First-principles data

| Compound | Case | Method | Remark | Magnitude of the vacuum-level offset between the two faces [eV] |
|---|---|---|---|---|
| free-standing (111) slab of nonpolar orthorhombic (Pbcn) ZrO₂ with 5 cation layers | hkl in the 5.0 × 5.6 × 5.2 Å cell setting, 1 HF/48 Å² adsorbed on each face | PBEsol on r2SCAN+rVV10 geometries | not checked against measurements; the Pbcn crystal isn't quite a minimum; it may have no barrier to the lower form; sensitive to the arrangement of H; only metastable | 0.52 |
| a free-standing (111) film of 5 cation layers cut from cubic P-43m HfO2 | with 4 H2O taken up on each face per 44 Å² cell | r2SCAN on r2SCAN+rVV10 geometries | not checked against measurements; the film left that phase as it relaxed, and what it became depends on the search; some molecules are loosely bound and turn easily; sensitive to the arrangement of H | 3.42 |